First-principles data

According to binary-encounter-Bethe (BEB) theory on G0W0 levels//ωB97X-D3(BJ), gaseous Te(OH)(OtBu) (name: (tert-butoxo)(hydroxo)tellurium) (remark: this method missed its lab check) has a maximum total electron-impact ionization cross section of 20.5 Å². At the DD-PBE0 on HSE06 geometries level, Tc replacing Ti (Tc(Ti)) in tetragonal O₃SrTi (charge 0, spin 3/2, about C1 symmetry, nucleus: Ti with 6 O at 1.88 to 2.05 Å, 3.9 Å from the atom with the most spin, mean of 3 alike) (remark: not checked against measurements; some of the distortion may be the host's own) shows a nuclear quadrupole coupling constant C_Q of ⁴⁷Ti of 3.06 MHz. At the r2SCAN level, Ge replacing Cd (Ge(Cd)) in CdTe (charge 0, atom: Te with 3 Cd at 2.84 Å and 1 Ge at 2.89 Å, 2.9 Å from the defect) shows a net Bader charge on Te in the ground state of -0.58 e and a Δq_Bader(Te) relative to the pristine bulk of 0.02 e. According to HSE06 on r2SCAN geometries, a Ga atom (bonded to 4 O; 3.42 Å from the defect) at an O vacancy holding two H (charge +2; as one H on metal and a hydroxyl; the missing O was bonded to 2 Ga and 2 Zn; nearest metals Zn at 1.5 Å, Ga at 1.9 Å, Zn at 2.2 Å, Ga at 2.3 Å and Ga at 3.3 Å) in amorphous In-Ga-Zn oxide (In:Ga:Zn = 1:3:2) (remark: such values missed their lab check; a learned potential made the glass) has a gallium-71 quadrupolar coupling C_Q of 15.0 MHz. At the PBE0-D3(BJ)//ωB97X-D3(BJ) level, the gas-phase dissociative electron attachment e⁻ + Y(NH2)(NMe2)2 → Y(NMe2)2 + NH2⁻ (remark: not checked against measurements) shows an E_th (thermochemical, 0 K) of 3.45 eV. According to PBEsol on r2SCAN+rVV10 geometries, a short-circuited Ru(0001)/Hf₀.₅Zr₀.₅O₂(111)/Ru(0001) capacitor with a polar Pca2_1 film (6 cation planes thick, ordered alloy, hcp Ru strained to fit the film, abrupt single-domain model, polarization counted from cubic fluorite, with Pt in place of the metal of the electrode's first plane at its top interface) (remark: not checked against measurements) has a Δ[(φ_n,top + φ_n,bottom)/2] between polarization states (up − down) of -0.21 eV and an energy per unit area for upward polarization relative to downward of -0.43 J/m². At the HSE06-D3(BJ)//r2SCAN+rVV10 with a ωB97M-V cluster correction level, the etch step (*O)2SiF2 + HCl(g) + NH3(g) → (*O)SiClF2 + *OH + NH3(g) (HCl breaking the Si-O back bond, with NH3 as the proton's relay; once the site has reacted with 1 HF) on OH-terminated amorphous SiO₂ (4.1 OH nm⁻²) (Si site, starting coordination 2 F (1.57, 1.58 Å) + 2 O (1.60, 1.61 Å), rupture of the 1.61 Å bond, lateral cell area 1.45 nm²) (remark: not checked against measurements; a proton is already shared or passed in the adsorbed state; one patch of a glass that a learned potential made; one site of one small amorphous model; the surface is metastable, as it has a lower form) shows a ΔE_ads of the co-adsorbed reactant pair (negative if favorable) of -1.96 eV. According to r2SCAN, an O atom (bonded to 2 In and 1 Ga; 2.87 Å from the defect) at interstitial H (charge -1; as H on metal; nearest metals Ga at 1.5 Å, Ga at 2.7 Å, Ga at 2.9 Å, In at 3.2 Å and Ga at 3.3 Å) in a-In-Ga-O (cation ratio In:Ga = 1:5) (remark: not checked against measurements; a learned potential made the glass; usually not the lowest form at this charge; includes a lasting rearrangement of the glass; without the cell's charged background, about 0.2 eV higher per unit of positive charge; with the core hole its sign may differ) has an initial-state O 1s binding energy relative to the average for oxygen in the defect-free film of -0.61 eV and a change in the atom's initial-state O 1s binding energy on introducing the defect of -0.26 eV. According to r2SCAN ΔSCF on r2SCAN+rVV10 geometries, an F atom (bonded to C, and to Zr of the surface) of intact adsorbed CHF3 on hydroxylated monoclinic ZrO₂(1̄11) surface (4.5 bridging OH/nm²) (0.75 nm⁻² coverage) (remark: its lab check passed, but had no case like this) has a BE(F 1s) relative to E_vac of the surface prior to adsorption (single-line experimental calibration) of 693.29 eV. At the HSE06//r2SCAN+rVV10 level, the reaction I(g) → I(surface) on initially clean InP(110) after adsorption of 4.1 I atoms per nm² (1.47 nm^2 surface supercell) (remark: r2SCAN+rVV10 missed its lab check on metals; a rebuilt layer, which a real surface needn't reach) shows an average ΔE of reaction over the coverage range from zero to the present coverage of -2.22 eV. According to r2SCAN with half a core hole, an O atom (neighbours In at 2.09 Å (which has 5 O), In at 2.11 Å (6 O), In at 2.28 Å (6 O), In at 2.46 Å (6 O)) in amorphous In-Ga oxide (In:Ga = 2:1) (defect-free, quenched sample 6, 1 eV broadening, energy scale calibrated to ZnO's measured peak) (remark: not checked against measurements; a learned potential made the glass) has an O K-edge XAS peak cross-section (1st of 4 peaks) of 1.26 Mb, an O K-edge XAS peak cross-section (peak 2 of 4) of 0.77 Mb, a peak absorption cross section σ_peak at the oxygen K edge (3rd peak out of 4) of 0.89 Mb and an absolute height of the 4th of 4 oxygen K-edge XAS peaks of 0.54 Mb. According to RPBE on rescaled r2SCAN geometries, a freestanding 0.42 nm (100) film of AlCu₃ (#59) (2-layer slab, cell setting with a shorter than b) has a Fermi-level DOS per atom of 0.462 states/(eV atom). At the r2SCAN+rVV10 level, a tetragonal PbZr₀.₅Ti₀.₅O₃(001) thin film (space group P4mm) with silver (001) top and bottom electrodes shorted together (16 cation planes thick, ending in (Zr,Ti)O2 below and PbO above, ordered alloy, fcc Ag strained to fit the film, single domain, polarized toward the top interface) (remark: not checked against measurements; sensitive to the k-mesh) shows an internal electric field along the film normal (positive along the polarization) of -2.3 MV/cm. According to r2SCAN on r2SCAN+rVV10 geometries, a surface O atom (bonded to H and Ga, and to In of the adsorbate; donating an H bond to O; 1.5 Å below the adsorbate-free surface's top heavy atom) beside intact adsorbed In(NMe2)3 on OH-terminated amorphous InGaZnO₄ (6.9 OH nm⁻²) (0.86 nm⁻² coverage) (remark: one small patch, and a learned potential made the glass; the surface is metastable, as it has a lower form) has an O Bader charge (ground state) of -1.30 e and a q_Bader(O) with the core hole (hole charge included) of -0.83 e. According to rev-vdW-DF2//r2SCAN+rVV10, a neutral Pb atom on Ge's site in H-covered Ge(111) (periodic surface cell, 1.25 nm²) (remark: r2SCAN+rVV10 missed its lab check) has a segregation energy from the eighth atomic layer to the top atomic layer (negative if favourable) of 0.16 eV, a segregation energy to the second atomic layer, referenced to the eighth layer (negative if favorable) of -0.03 eV, a segregation energy from the eighth atomic layer to the third atomic layer (negative if favourable) of -0.07 eV and an energy of segregation from the 8th to the 4th atomic layer (negative when favoured) of -0.02 eV. According to rev-vdW-DF2, cyclo[C(CO)CHCHCHCH](ads) on Ir(100) has a nearest-neighbour C_ads–Ir_surf distance of 2.00 Å, an O-C bond length of the adsorbed species of 1.20 Å and a longest C–C bond in the adsorbed species of 1.49 Å. At the PBEsol level, Mo randomly substituted for Ni in NiSi (#62) (6% of Ni sites, equivalent to 3.1 per 100 total lattice sites) (remark: a cell changed shape, which a film might not allow) shows a shortest Mo–Mo distance of 2.61 Å, a minimum interatomic distance r_min for Mo-Ni pairs of 2.63 Å, a minimum interatomic distance r_min for Mo-Si pairs of 2.35 Å, a shortest Ni–Ni distance of 2.51 Å, a minimum interatomic distance r_min for Ni-Si pairs of 2.21 Å and a shortest Si–Si distance of 2.43 Å. At the HSE06 on r2SCAN geometries level, a Ga atom (bonded to 5 O; 3.97 Å from the defect) at an O vacancy holding two H (charge +2; as one H on metal and a hydroxyl; the missing O was bonded to 3 Ga; nearest metals Ga at 1.8 Å, Ga at 1.8 Å, Ga at 2.3 Å, Ga at 2.9 Å and Ga at 3.3 Å) in amorphous Ga2O3 (remark: such values missed their lab check; a learned potential made the glass) shows a gallium-71 quadrupolar coupling C_Q of 20.0 MHz. According to r2SCAN+rVV10 on rescaled rev-vdW-DF2 geometries, O diffusion into the Al-terminated RuAl(100) surface (5.6 oxygen adatoms per square nanometer (4 per cell), all left on the surface but the most weakly bound, which moves from its best buried site no deeper than 2.15 Å to its best site 2.15 to 4.3 Å deep) (remark: not checked against measurements; metastable, as a structure with another adatom moved lies lower; a lower minimum on the outer side makes the barrier from there higher; the saddle leads to a state with another adatom moved; not the effective barrier, as the route passes a lower minimum that would trap the atom) has a saddle-point energy relative to the initial site, ZPE not included of 1.23 eV. At the LAK on r2SCAN geometries level, an O atom (bonded to 3 Ga; to 3 Ga and 1 Zn without the defect; 3.69 Å from the defect) at interstitial H (charge -1; as H on metal; nearest metals Ga at 1.9 Å, In at 1.9 Å, Ga at 3.0 Å, Ga at 3.2 Å and Ga at 3.3 Å) in amorphous mixed oxide of indium, gallium and zinc in the atomic proportions 2:3:1 (remark: such values missed their lab check; a learned potential made the glass; usually not the lowest form at this charge) shows an electric quadrupole coupling constant C_Q of the O-17 nucleus of 4.27 MHz. According to r2SCAN+rVV10, the reaction Si-N + H2S → Si-SH + H-N of one molecule with one Si-N bond in H-containing amorphous SiOCN (11 at.% H, simulated as Si₄₀O₄₀N₁₈C₁₀H₁₄) (N bound to 3 Si is displaced from Si with 2 O and 2 N ligands, at a single representative 1.81 Å bond forming Si–N–Si angles of 106° and 127°) (remark: not checked against measurements; the glass is a bond-switching model) has an initial-state energy (molecule next to the bond) referenced to the free gas and the bare glass of -0.40 eV. At the TASK level, C on O's site near the interface of amorphous SiO2 on amorphous InGaZnO4 (6.7 Å into the amorphous InGaZnO4 from interface 2) (remark: one site in one model; shallow levels aren't counted; includes a wider rearrangement of the stack; its depth differs with its charge) shows a preferred charge state for a Fermi level at the valence band top of amorphous InGaZnO₄ of 6 e and a charge state of lowest formation energy at the conduction band minimum of amorphous InGaZnO₄ of 4 e. According to r2SCAN with half a core hole, an O atom (neighbours Ga at 1.85 Å (which has 5 O), In at 2.08 Å (6 O), In at 2.15 Å (6 O)) in amorphous In-Ga-Zn oxide (In:Ga:Zn = 3:2:1) (defect-free, quenched sample 7, 1 eV broadening, energy scale calibrated to ZnO's measured peak) (remark: such values missed their lab check; a learned potential made the glass) has an oxygen K-edge XAS onset (0.25 Mb cross-section threshold) of 531.22 eV, an O K-edge XAS centroid (528–548 eV) of 538.92 eV, a 1st peak energy in O K-XANES (of 3 peaks) of 534.0 eV, a position of the 2nd of 3 oxygen K-edge absorption peaks of 539.3 eV and an O K-edge XAS peak energy E_peak (3rd of 3) of 546.9 eV. At the r2SCAN level, an O atom (neighbours In at 2.03 Å (which has 4 O), In at 2.11 Å (5 O), In at 2.13 Å (6 O); 3.08 Å from the defect) at an O vacancy (charge +2; the missing O was bonded to 2 In and 1 Ga; nearest metals Ga at 2.0 Å, In at 2.5 Å, In at 3.0 Å, In at 3.2 Å and Ga at 3.4 Å) in amorphous In-Ga oxide (In:Ga = 3:1) (remark: not checked against measurements; a learned potential made the glass; includes a lasting rearrangement of the glass; without the cell's charged background, about 0.2 eV higher per unit of positive charge; with the core hole its sign may differ) shows an initial-state O 1s binding energy relative to the average for oxygen in the defect-free film of -0.29 eV and a change in the atom's initial-state O 1s binding energy on introducing the defect of -0.70 eV.